DFT results

| Compound | Space group | Case | Method | Result |
|---|---|---|---|---|
| Cu3TaTe4 | P-43m | temperature: 300, bands: hse06, carriers: holes, doping: 19 | perturbation theory (r2SCAN) | electronic permittivity, as AMSET was given it 8.8 |
| beta-SeO2 | Pmc21 | - | r2SCAN+rVV10 | shear modulus 18 GPa; Young's modulus 45 GPa |